Simulation summary

Compound, Symmetry, Case, Method, Remark, Result
zinc-blende AlAs, No. 216, "Ni in an interstitial position (Ni_i), optimal growth conditions for doping, Ni at -0.35 eV on a chemical-potential scale where the pure element is 0", r²SCAN with HSE06 band edges, a lower state may be missing; the defect may not keep this charge in a larger cell; not checked against measurements, formation energy in the -1 charge state with the Fermi level at the valence band maximum 4.27 eV
rhombohedral BaTiO3, -, "Al in an interstitial position (Al_i), optimal growth conditions for doping, Al at -0.63 eV on a chemical-potential scale where the pure element is 0", r²SCAN with HSE06 band edges, a lower state may be missing; not checked against measurements, formation energy in the +3 charge state with the Fermi level at the valence band maximum -6.33 eV; formation energy in the +2 charge state with the Fermi level at the valence band maximum -2.94 eV; defect formation energy at mid-gap -0.39 eV
HfO2, Pca21, "Re on Hf's site, in the growth that favours it most, with chemical potentials relative to the elements of 0 eV for Re and -6.41 eV for Hf", r²SCAN with HSE06 band edges, not checked against measurements, formation energy in the -3 charge state with the Fermi level at the valence band maximum 15.34 eV; defect formation energy at mid-gap 1.64 eV
rutile (TiO2), -, "Hf replacing Ti (HfTi), dopant-favourable growth limit, (Δμ_Hf, Δμ_Ti) = (-4, -2.55) eV with respect to the elements", r²SCAN with HSE06 band edges, not checked against measurements, formation energy in the +2 charge state with the Fermi level at the valence band maximum 0.69 eV; formation energy in the 0 charge state with the Fermi level at the valence band maximum 0.44 eV; defect formation energy at mid-gap 0.44 eV
α-As2Te3, -, "Si replacing Te (SiTe), 4i lattice site bonded to 3 As, mean bond length 2.82 Å, best-case growth environment, elemental-referenced chemical potentials of -0.28 eV (Si) and 0 eV (Te)", r²SCAN+rVV10 with HSE06 band edges, a lower state may be missing; not checked against measurements, formation energy in the 0 charge state with the Fermi level at the valence band maximum 1.89 eV; formation energy in the -2 charge state with the Fermi level at the valence band maximum 2.33 eV; defect formation energy at mid-gap 1.57 eV
ordered Hf0.5Zr0.5O2, No. 2, "B replacing O (BO), ordered alloy, Wyckoff position 2i with 1 Hf, 2 Zr and 1 O neighbors at an average distance of 2.20 Å, most favorable growth conditions for this defect, Δμ_B = -0.18 eV, Δμ_O = -4.2 eV", r²SCAN with HSE06 band edges, an unsure finite-size correction; not checked against measurements, formation energy in the +5 charge state with the Fermi level at the valence band maximum -12.77 eV; defect formation energy at mid-gap 0.68 eV
cubic In2O3, -, "Pt in an interstitial position (Pt_i), optimal growth conditions for doping, Pt at 0 eV on a chemical-potential scale where the pure element is 0", r²SCAN with HSE06 band edges, a lower state may be missing; an unsure finite-size correction; not checked against measurements, formation energy in the +4 charge state with the Fermi level at the valence band maximum -2.66 eV; formation energy in the +3 charge state with the Fermi level at the valence band maximum -1.35 eV
hexagonal La2O3, No. 164, "Ti replacing La (TiLa), using elemental reference phases for the atomic chemical potentials", HSE06 hybrid DFT, a hybrid suits this metal reservoir poorly; not checked against measurements, formation energy in the -4 charge state with the Fermi level at the valence band maximum 21.90 eV